Calculated properties

* Sn5S6 (No. 12): r2SCAN+rVV10 bulk modulus 45 GPa
* calcium zirconate (CaZrO3) (No. 63), (0 0 1) face: r2SCAN+rVV10 (remark: from the mean of two faces 0.8 eV apart; about 1.3 eV more on a face of like energy; the crystal distorts in a learned potential) EA (semi-local DFT) 1.18 eV, semilocal ionization energy 5.35 eV
* zinc silicate phase II: HSE calculated direct gap Eg^dir 4.81 eV; vs experiment: Zn2SiO4 (willemite, R-3): band gap 5.4 eV
* RbSb2Se4 (P-1): r2SCAN+rVV10 formation energy from the elements -0.6 eV/atom
* RbAlH2 (No. 63): G0W0@r2SCAN calculated G₀W₀ quasiparticle band gap 2.20 eV
* CaTi5O11 (P21/c): r²SCAN D_calc 3.84 g/cm^3, formation energy with respect to competing phases 33 meV/atom, atomisation energy per atom 6.67 eV/atom
* Pb6SiO8 (F-43m): HSE calculated direct gap Eg^dir 3.32 eV, calculated Eg^SOC 2.92 eV
* Hf11N12 (No. 2): r²SCAN formation energy from the elements -1.9 eV/atom
* LiGeSbSe3 (No. 4): r2SCAN+rVV10 rigidity modulus 23 GPa, Young's modulus 54 GPa
* B-type scandia (No. 12): HSE calculated band gap 5.2 eV; vs experiment: Sc2O3 (Ia-3): band gap 6.0 eV (approximate)
* FePS (P21/c): r²SCAN calculated band gap 0.7 eV; vs experiment: band gap 0.25 eV (arsenopyrite type, ceramic, thermal gap, from resistivity above 500 K, resistivity vs temperature)
* calcium magnesium nitride (CaMg2N2) (No. 164): r²SCAN D_calc 2.96 g/cm^3, formation energy with respect to competing phases -48 meV/atom, atomisation energy per atom 4.00 eV/atom
* NaAu2Zn9 (I41/amd), (310) surface: r²SCAN surface formation energy 0.8 J/m2
* FePd2Au (No. 123): r²SCAN rigidity modulus 66 GPa, Young's modulus 177 GPa
* LAMOX (La2Mo2O9) (No. 1), zinc interstitial: the study of a defect (r2SCAN, against HSE06's band edges, with one trapped carrier's self-interaction removed) ΔHf of the defect at EF = E_VBM + Eg/2 in its most favorable growth limit -0.31 eV, interstitial formation energy at mid-gap (elemental reference) -1.04 eV
* Mg31MnO32 (No. 221): r2SCAN0 (remark: the magnetic order is undecided) total magnetic moment per atom 0.1 μB/atom
* rock-salt titanium carbide (1 0 0) surface: r²SCAN E_ads(H) from r2SCAN -0.52 eV
* Y2Zn5Al3 (No. 72): r²SCAN D_calc 5.36 g/cm^3, formation energy with respect to competing phases 28 meV/atom, atomisation energy per atom 3.05 eV/atom, total density of states (TDOS) at EF 0.33 per eV per atom
* boron monoselenide (BSe) (No. 166): r2SCAN+D4 formation energy from the elements -0.2 eV/atom
* YRuSn2 (No. 63): r²SCAN total magnetic moment per atom 0.0 μB/atom
* Zn2GaO2N (No. 186): r²SCAN formation energy from the elements -1.3 eV/atom
* Zr3GeO8 (No. 121): r2SCAN+rVV10 formation energy from the elements -3.3 eV/atom
* In4SbSe3 (No. 139): r2SCAN+rVV10 formation energy from the elements -0.5 eV/atom
* CdGaSbS (No. 160): r²SCAN formation energy from the elements -0.5 eV/atom